Calculated properties

CoPtNiAl3(110) (C2/m), film 14.6 angstroms in thickness by PBE => density of states within about 0.2 eV of the Fermi level 0.510 states/eV per atom, spin polarisation near the Fermi level -0.68 %, largest spin moment on one atom 0.529 μB
hcp Zn (P63/mmc), (0001) surface, 9.9 Å film by PBE (remark: doubtful) => density of states within about 0.2 eV of the Fermi level 0.180 states/eV per atom
CoNiCu(110) (I4mm), film 7.1 angstroms in thickness by r2SCAN => density of states within about 0.2 eV of the Fermi level 0.896 states/eV per atom, spin polarisation near the Fermi level -63.47 %, largest spin moment on one atom 2.044 μB
CdI2-type FeBr2 (P-3m1), sheet, 3 layers by LDA => density of states within about 0.2 eV of the Fermi level 1.000 states/eV per atom, spin polarisation near the Fermi level -100 %, largest spin moment on one atom 3.439 μB
NiSi, (100) film, about 8 Å thick by LDA (remark: doubtful) => density of states within about 0.2 eV of the Fermi level 0.543 states/eV per atom
D022 TiAl3 (I4/mmm) by BLYP => density of states within about 0.2 eV of the Fermi level 0.460 states/eV per atom, mean Fermi velocity 4.429 10⁵ m/s
Mn2AlSb(001) (P21), film 14.8 angstroms in thickness by revPBE => density of states within about 0.2 eV of the Fermi level 0.650 states/eV per atom, spin polarisation near the Fermi level -35.89 %, largest spin moment on one atom 3.673 μB
RhCo2Pt3(101) (P4/mmm), film 5.3 angstroms in thickness by PBE => density of states within about 0.2 eV of the Fermi level 1.439 states/eV per atom, spin polarisation near the Fermi level -31.48 %, largest spin moment on one atom 2.067 μB
TiNbRu2(110) (P4/mmm), film 8.6 angstroms in thickness by LDA => density of states within about 0.2 eV of the Fermi level 0.765 states/eV per atom
Ni2B(101) (I4/mcm), film 4.8 angstroms in thickness by PBE (remark: doubtful) => density of states within about 0.2 eV of the Fermi level 0.533 states/eV per atom
PtPd (I41/amd) by rev-vdW-DF2 => density of states within about 0.2 eV of the Fermi level 1.977 states/eV per atom, mean Fermi velocity 2.700 10⁵ m/s
WMo3(100) (C2/m), film 4.4 angstroms in thickness by r2SCAN (remark: doubtful) => density of states within about 0.2 eV of the Fermi level 0.862 states/eV per atom